Calculated properties

Q: What does r²SCAN+rVV10 give for Pca2₁ Hf<sub>0.5</sub>Zr<sub>0.5</sub>O<sub>2</sub> with 3.12% La on cation sites and 1.56% H on anion sites (0 GPa, Zr<sub>16</sub>Hf<sub>15</sub>LaO<sub>63</sub>H quasirandom supercell, single configuration) (remark: not checked against measurements)?
A: The mean optical permittivity is 4.90.

Task: estimate the HSE result for tetragonal (P42/nmc) ZrO2 with Si on 3.12% of the cation sites and Ce on 3.12% of the cation sites (stress-free, one quasi-random Zr30SiCeO64 cell) (remark: not checked against measurements).
Answer: mean optical permittivity 4.73

Q: What does r²SCAN give for monoclinic HfO<sub>2</sub>, space group P21/c, anion-doped with carbon (1.56% of anion sites) and containing 1.56% compensating oxygen vacancies (no applied stress or strain, modeled with a Hf<sub>32</sub>CO<sub>62</sub> cell) (remark: not checked against measurements)?
A: The mean optical permittivity is 4.65.

Task: estimate the DFT-LDA result for the tetragonal polymorph of Hf<sub>0.5</sub>Zr<sub>0.5</sub>O<sub>2</sub> (P42/nmc) with 3.12% of its cation sites taken by Ca and 3.12% by W (0 GPa, Hf<sub>15</sub>Zr<sub>15</sub>CaWO<sub>64</sub> quasirandom supercell, single configuration) (remark: not checked against measurements).
Answer: mean optical permittivity 5.41

Q: What does DFT-LDA give for Sr-doped t-HfO<sub>2</sub> (P42/nmc) with 3.12% cation substitution, 1.56% charge-compensating and 1.56% uncompensated O vacancies per O site (0 GPa, Hf<sub>31</sub>SrO<sub>62</sub> quasirandom supercell, single configuration) (remark: not checked against measurements; the tetragonal cell is distorted, and is tetragonal only on average)?
A: The mean optical permittivity is 5.33.

Task: estimate the GGA-PBEsol result for tetragonal (P42/nmc) HfO2 with La on 3.12% of the cation sites, Y on 3.12% of the cation sites and compensating vacancies on 1.56% of the O sites (stress-free, one quasi-random Hf30LaYO63 cell) (remark: not checked against measurements; the tetragonal cell is distorted, and is tetragonal only on average).
Answer: mean optical permittivity 5.11

Task: estimate the HSE result for germanium-doped tetragonal-phase Hf<sub>0.75</sub>Zr<sub>0.25</sub>O<sub>2</sub> (P42/nmc), doping level 6.25% of cation sites (0 GPa, Hf<sub>23</sub>Zr<sub>7</sub>Ge<sub>2</sub>O<sub>64</sub> quasirandom supercell, single configuration) (remark: not checked against measurements; the tetragonal cell is distorted, and is tetragonal only on average; the cell is held, and may deform if free).
Answer: mean optical permittivity 4.46

Task: estimate the GGA-PBEsol result for monoclinic HfO<sub>2</sub> (P21/c) with compensating vacancies on 1.56% of the O sites and 6.25 cat.% La successively filling adjacent cation planes perpendicular to the b axis of the polar phase (no applied stress or strain, modeled with a Hf<sub>30</sub>La<sub>2</sub>O<sub>63</sub> cell) (remark: not checked against measurements).
Answer: mean optical permittivity 4.95

Q: What does GGA-PBEsol give for the tetragonal polymorph of HfO<sub>2</sub> (P42/nmc) with 6.25% of its cation sites taken by Ca and 12.5% by Nb (0 GPa, Hf<sub>26</sub>Nb<sub>4</sub>Ca<sub>2</sub>O<sub>64</sub> quasirandom supercell, single configuration) (remark: not checked against measurements; the tetragonal cell is distorted, and is tetragonal only on average; the cell is held, and may deform if free)?
A: The mean optical permittivity is 5.23.

Task: estimate the GGA-PBEsol result for polar Pca2₁ Hf<sub>0.5</sub>Zr<sub>0.5</sub>O<sub>2</sub> with anion-site C at 1.56% and charge-compensating O vacancies at 1.56% of the O sites (0 GPa, Hf<sub>16</sub>Zr<sub>16</sub>CO<sub>62</sub> quasirandom supercell, single configuration) (remark: not checked against measurements).
Answer: mean optical permittivity 5.48